{"formula": "CH3NCO* on Cu(111)", "xc": "rev-vdW-DF2", "shortest N–Cu bond length between adsorbate and surface [Å]": 2.05, "shortest C–Cu bond length between adsorbate and surface [Å]": 1.99, "internal C-H bond length of the adsorbate [Å]": 1.10, "longest intra-adsorbate C-N bond length [Å]": 1.48, "internal C-O bond length of the adsorbate [Å]": 1.21}